Calculated properties

bare Pt(111) vs. a-HfO$_{2}$ (6.7 OH/nm²), initial uptake of tetrakis(dimethylamido)hafnium after the inhibitor 3-hexyne (100 Pa; a layer with a one-molecule gap in each cell wherever it stays), precursor supplied at 10 Pa / transition-state theory on r2SCAN+rVV10 (no better than guessing on published processes) (remark: this method missed its lab check on sticking probabilities; first steps on ideal surfaces, not a film's selectivity; one patch of a glass that a learned potential made; this approach missed its lab check on selectivity; uptake on Pt(111) is rough) / base-10 logarithm of the uptake rate on Pt(111) relative to HfO$_{2}$ at 150 °C -2.0 / base-10 logarithm of the uptake rate on Pt(111) relative to HfO$_{2}$ at 250 °C -3.6 / base-10 logarithm of the uptake rate on Pt(111) relative to HfO$_{2}$ at 350 °C -4.6